Simulation summary

compound	space group	functional	remark	formation energy [eV/atom]
MgVGaO4	Imma, no. 74	r²SCAN+rVV10	doubtful: it includes the strain energy of another functional's geometry	-2.66
Hf4TiAl3	Fmmm	r2SCAN	-	-0.28
W3Ni	Pm-3n	PET-OMat-S (machine-learned potential)	-	0.14
HfMoSi3C5	P3m1, no. 156	PBEsol	-	0.02
Zn2SSe	P3m1	r2SCAN	-	-0.90
Ag7In	Fmmm, no. 69	PBEsol	-	-0.04
Ti2NiLi5	I4/mmm, no. 139	MACE-MPA-0 (machine-learned potential)	-	0.21
InZnI3	C2/m, no. 12	r²SCAN+rVV10	-	-0.82
Fe5CoRh2	P4_2/mmc, no. 131	HSE06	doubtful: it includes the strain energy of another functional's geometry	-0.40
Ca2LuAu7P3	I-4m2, no. 119	r2SCAN	-	-0.59
IrTaO4	P2/c, no. 13	r²SCAN+rVV10	doubtful: it includes the strain energy of another functional's geometry	-2.09
U2Ir2In	P4/mbm, no. 127	r2SCAN	doubtful	-0.62